formula & space group & case & functional & remark & result \\
\hline
C5 Ge3 Si4 Sn4 & P1 & - & DFT (PBEsol) & - & density of states N(E) averaged over approximately E$_F$ ± 0.4 eV 0.112 states/eV per atom \\
iron silicide (Fe$_{11}$Si$_5$) & Pm-3m & In$_\text{Si}$ (site 3 of 3), 1 out of 10 & DFT (PBEsol) & - & density of states N(E) averaged over approximately E$_F$ ± 0.4 eV 0.816 states/eV per atom; electron spin polarization in an energy window around E$_F$ 35.17 %; total spin magnetic moment of the cell 23.66 Bohr magnetons; maximum atom-resolved spin moment 2.608 Bohr magnetons \\
TbTl3 & Pm-3m & - & PBEsol+U & not the ground state & density of states N(E) averaged over approximately E$_F$ ± 0.4 eV 2.280 states/eV per atom; electron spin polarization in an energy window around E$_F$ -80.86 %; maximum atom-resolved spin moment 6.099 Bohr magnetons \\
copper nickel germanide (Cu$_2$Ni$_3$Ge$_2$) & R-3m & neutral V$_\text{Cu}$, 28-atom host supercell & DFT-LDA & - & density of states N(E) averaged over approximately E$_F$ ± 0.4 eV 0.518 states/eV per atom \\
Ni$_6$ZnGa$_8$ intermetallic & R-3 & neutral V$_\text{Ga}$ (6-fold site), 30-atom host supercell & DFT-LDA & - & density of states N(E) averaged over approximately E$_F$ ± 0.4 eV 0.428 states/eV per atom \\
D024 TiPd$_3$ & P6$_3$/mmc & Na$_\text{Ti}$ (site 2 of 2), 1 out of 12 & r2SCAN+SOC & doubtful: the average over energy may be far from the value at the Fermi level itself, and can even change the other way & density of states N(E) averaged over approximately E$_F$ ± 0.4 eV 0.309 states/eV per atom \\
Ag1 Au1 B1 In1 Se4 & I-4 & - & PBEsol+D3(BJ) & - & density of states N(E) averaged over approximately E$_F$ ± 0.4 eV 0.147 states/eV per atom \\
titanium zinc germanide (Ti$_4$ZnGe$_7$) & I-4m2 & Si$_\text{Ge}$ (site 3 of 5), 7.14% Si-doped & r2SCAN meta-GGA & - & density of states N(E) averaged over approximately E$_F$ ± 0.4 eV 0.370 states/eV per atom \\